Formula  System  Method  Remark  Result
a-SiO2 slab with 4.1 surface OH per nm²  reaction O-[C3H9Si]* + Si(NCO)4 → O-Si(NCO)3* + [C3H9Si]NCO at a full inhibitor layer of (dimethylamino)trimethylsilane (bound by SiMe3(NMe2) + H* → SiC3H9* + C2H7N; 2.8 per nm²), lateral cell area 1.45 nm², under 10 Pa of gas  transition-state theory on rev-vdW-DF2//r²SCAN+rVV10  not checked against measurements; an unconfirmed saddle; one patch of a glass that a learned potential made; the slab has a lower form; with estimated vibrations  Arrhenius activation energy of the reaction from the adsorbed state (250 °C) 2.37 eV; log10 of the rate constant of the reaction from the adsorbed state in s⁻¹ (250 °C) -12.8; log10 of the reverse rate constant in s⁻¹ (250 °C) -10.6; log10 of the reaction probability per collision (250 °C) -25.9
clean Ru(10-10) surface  HfCl4 adsorbed on a full inhibitor layer of aniline (bound by aniline → C6H6N* + ½ H2; 3.3 per nm²), less one molecule per cell,, lateral cell area 0.92 nm², under 10 Pa of gas  transition-state theory on rev-vdW-DF2//r²SCAN+rVV10  not checked against measurements; its electronic state is in doubt; r2SCAN+rVV10's magnetism here may be an artefact; with estimated vibrations  log10 of the equilibrium fractional coverage by the intact molecule, ignoring reactions (250 °C) -0.7
clean Cu(100) surface  reaction [C4H9S]* + MoCl5 → Cl* + [C4H9S]MoCl4 at a full inhibitor layer of butanethiol (bound by BuSH → C4H9S* + ½ H2; 5.9 per nm²), lateral cell area 1.01 nm², under 10 Pa of gas  transition-state theory on r²SCAN+rVV10  not checked against measurements; each molecule is taken to wait as the bound ion; includes a rearrangement of the surface; other bonds change too; with estimated vibrations  Arrhenius activation energy of desorption of the gaseous product (400 °C) 1.01 eV; log10 of the prefactor of desorption of the gaseous product in s⁻¹ (400 °C) 19.4; log10 of the rate constant of desorption of the gaseous product in s⁻¹ (400 °C) 11.9
bare (100) face of TiN  MoCl5 adsorbed on a full inhibitor layer of CF3C2H4SH (bound by CF3C2H4SH → C3H4SF3* + ½ H2; 5.6 per nm²), 1.78 nm² surface unit cell  optB88-vdW//r²SCAN+rVV10  not checked against measurements  molecular adsorption energy (negative if bound) -0.46 eV
amorphous HfO2 with 6.7 OH per nm²  Si2H6 adsorbed, 1.19 nm² cell  HSE06-D3(BJ)//r²SCAN+rVV10  not checked against measurements; one patch of a glass that a learned potential made  molecular adsorption energy (negative if bound) -0.79 eV
clean Mo(110) surface  reaction C12H28NSi* → CH2* + C11H26NSi* at a full inhibitor layer of (dimethylamino)dimethyl(octyl)silane (bound by SiMe2(nOct)(NMe2) → SiC12H28N* + ½ H2; 2.6 per nm²), 1.54 nm² surface unit cell  transition-state theory on rev-vdW-DF2//r²SCAN+rVV10  r2SCAN+rVV10 missed its lab check on layers' densities and losses; an unconfirmed saddle; with estimated vibrations  Arrhenius activation energy of the forward reaction (250 °C) 0.86 eV; log10 of the rate constant of the forward reaction in s⁻¹ (250 °C) 5.2; log10 of the forward rate per site in s⁻¹, ignoring the reverse reaction (250 °C) 5.2
Si(110), with one H on each top Si atom  MoCl5 adsorbed, 1.25 nm² cell, gas at 10 Pa  transition-state theory on optB88-vdW//r²SCAN+rVV10  not checked against measurements  log10 of the equilibrium fractional coverage by the intact molecule, ignoring reactions (250 °C) -7.4
model of the native oxide film on cobalt, wurtzite CoO(0001) with bridging OH at a surface density of 5.7 nm⁻²  reaction C2H5O* → C2H4O + H* at a full inhibitor layer of ethanol (bound by EtOH + OH* → C2H5O* + H2O; 5.7 per nm²), 1.40 nm² surface unit cell  r²SCAN+rVV10  this method missed its lab check on layers' densities and losses  reaction energy (to the adsorbed products) 1.30 eV; reaction energy (to the separated products) 2.27 eV; desorption energy of the gaseous product 0.97 eV
clean W(110) surface  reaction [C4H10O3Si]H* + HfCp(NMe2)3 → [C4H10O3Si]Hf(C5H5)(NMe2)2* + HNMe2 (HfCp(NMe2)3 = (cyclopentadienyl)tris(dimethylamido)hafnium) at a full inhibitor layer of butyltrihydroxysilane (bound by Si(nBu)(OH)3 → SiC4H11O3* + ½ H2; 5.4 per nm²), less one molecule per cell,, lateral cell area 1.48 nm², under 10 Pa of gas  transition-state theory on rev-vdW-DF2//r²SCAN+rVV10  not checked against measurements; an unconfirmed saddle; the reference layer relaxed to a lower form; with estimated vibrations  Arrhenius activation energy of the reaction from the adsorbed state (250 °C) 1.50 eV; log10 of the rate constant of the reaction from the adsorbed state in s⁻¹ (250 °C) -6.2; log10 of the reaction probability per collision (250 °C) -20.0
a-Al2O3 slab with 7.2 surface OH per nm²  reaction O-[C5H10F3Si]* + MoCl5 → O-MoCl4* + [C5H10F3Si]Cl at a full inhibitor layer of (dimethylamino)dimethyl(3,3,3-trifluoropropyl)silane (bound by SiMe2(C2H4CF3)(NMe2) + H* → SiC5H10F3* + C2H7N; 1.8 per nm²), lateral cell area 1.11 nm², under 10 Pa of gas  transition-state theory on optB88-vdW//r²SCAN+rVV10  not checked against measurements; a higher saddle may lie on the way; an unconfirmed saddle; one patch of a glass that a learned potential made; other bonds change too; the slab has a lower form; with estimated vibrations  log10 of the rate constant of the reaction from the adsorbed state in s⁻¹ (400 °C) 4.8